First-principles data

DFT-PBEsol run on SrCuSF (P4/nmm), -3.6% uniaxial deformation along [001] finished: median energy of the optical transitions = 5.922 eV, energy relative to the unstrained cell = 4.921 meV/atom, uniaxial stress, positive in tension = -2.479 GPa
DFT (r2SCAN) run on Ga5Sb3As2 (C2) finished: median energy of the optical transitions = 3.439 eV
DFT (r2SCAN) run on zinc nitride ZnN6 (C2), external pressure of 2 GPa finished: median energy of the optical transitions = 6.186 eV
HSE06+BSE run on PbCO3 (Pmmn) finished: median energy of the optical transitions = 6.927 eV
HSE06+BSE run on NaGaPH (P6_3mc) finished: median energy of the optical transitions = 4.378 eV
TASK run on α-PbO2-type SnO2 (Pbcn) finished: median energy of the optical transitions = 11.33 eV
DFT (r2SCAN) run on K2SrPbSi2O7 (P3) finished: median energy of the optical transitions = 9.655 eV
DFT-PBEsol run on Y3GaO6 (Cmc21), at 2.5 GPa finished: median energy of the optical transitions = 9.037 eV
DFT-PBEsol run on sodium gallium telluride NaGaTe2 (P-4m2), +1% biaxial (001) strain at constant perpendicular cell length finished: median energy of the optical transitions = 3.941 eV, energy relative to the unstrained cell = 1.066 meV/atom, mean in-plane stress, positive in tension = 0.613 GPa
OFR2 run on BaAgPO4 (P-42_1m) finished: median energy of the optical transitions = 9.637 eV, energy relative to the I-4 order = 57.11 meV/atom
HSE06+BSE run on CsKCa2Sb2 (P4mm) finished: median energy of the optical transitions = 3.337 eV
rev-vdW-DF2 run on HfSn4S4Se6 (P3m1), +2% biaxial (0001) strain at constant perpendicular cell length finished: median energy of the optical transitions = 3.641 eV, energy relative to the unstrained cell = 8.006 meV/atom, mean in-plane stress, positive in tension = 2.551 GPa
DFT (r2SCAN) run on Al4B2N2As3P (P1) finished: median energy of the optical transitions = 5.380 eV
DFT (r2SCAN) run on O3-NaScO2, +6.75% shear, axes [0001] and [1-100] finished: median energy of the optical transitions = 8.750 eV, energy relative to the unstrained cell = 10.03 meV/atom, shear stress = 4.252 GPa
DFT-PBEsol run on calcium nickel fluoride CaNiF6 (R-3), under biaxial strain of +1.2% in the (11-20) plane finished: median energy of the optical transitions = 4.849 eV, energy relative to the unstrained cell = 0.199 meV/atom, mean in-plane stress, positive in tension = 0.673 GPa
DFT (LDA) run on Ge (P43212) finished: median energy of the optical transitions = 2.037 eV
DFT (r2SCAN) run on MgAsP (C222) finished: median energy of the optical transitions = 4.383 eV
DFT-PBEsol run on tetragonal Bi4Ti3O12, external pressure of 2.5 GPa finished: median energy of the optical transitions = 5.426 eV
DFT-PBEsol run on rubidium potassium niobium oxide Rb2KNb3O9 (P3m1), external pressure of 12 GPa finished: median energy of the optical transitions = 5.494 eV
DFT-PBEsol run on BaCaNH (P6_3mc) finished: median energy of the optical transitions = 4.260 eV
r²SCAN+D4 run on SeO2 (Pmc21) finished: median energy of the optical transitions = 7.498 eV
DFT (r2SCAN) run on silver tin fluoride Ag3SnF7 (R3m) finished: median energy of the optical transitions = 9.487 eV
TASK run on ruthenium oxide RuO4 (C2/c), +1.5% uniaxial deformation along [100] finished: median energy of the optical transitions = 4.822 eV